When the reaction O-InMe2* + H2O → O-InMe(OH)* + CH4 (co-reactant's ligand exchange; following O-H* + InMe3 → O-InMe2* + CH4; the grafted In is bonded to one O and one OH of the surface) on silanol-terminated SiO₂(101) in the α-cristobalite structure, α_OH = 4.9 OH/nm² (single silanols only) (slab model with a 1.63 nm² lateral cell) is calculated with r2SCAN+rVV10, the Bader charge of the reacting In atom at the transition state is 1.66 e and the Bader charge of the reacting C atom at the transition state is -0.46 e.

When the ligand transfer F* + Al(CH3)3 → CH3* + AlF(CH3)2, which hands CH3 to a top In atom (originally bonded to 3 O and 3 F) on fluorinated (111) facet of bixbyite In₂O₃ carrying 3.4 F per square nanometre (periodic surface cell, 1.78 nm² in area) is calculated with r2SCAN+rVV10, the Bader charge of the reacting In atom at the transition state is 1.92 e, the Bader charge of the reacting F atom at the transition state is -0.86 e, the Bader charge of the reacting Al atom at the transition state is 2.42 e and the Bader charge of the reacting C atom at the transition state is -0.62 e.

We ran r2SCAN+rVV10 on the reaction PH2C(CH3)3(g) → PHC(CH3)3* + H* (dissociative adsorption; PHC(CH3)3 goes to the In atom and H to the P atom) at the two atoms of one dimer (bare In and bare P) on clean InP(001)-2×4 with mixed dimers (2.77 nm² cell) and found that its Bader charge of the reacting In atom at the transition state is 0.47 e and its Bader charge of the reacting H atom at the transition state is 0.05 e.